Hf3V3N (Fd-3m), (111) surface by r2SCAN+rVV10 => E<sub>surf</sub> 2.19 J/m^2
(015) Ca<sub>2</sub>Rh<sub>3</sub>P<sub>3</sub> surface (Immm) by DFT (r2SCAN) => E<sub>surf</sub> 1.08 J/m^2
Ba4CoO6 (R-3c), (01-11) surface, no spin by r2SCAN+rVV10 => E<sub>surf</sub> 0.90 J/m^2
(061) YGaS<sub>3</sub> surface (Cmcm) by r2SCAN+rVV10 => E<sub>surf</sub> 0.61 J/m^2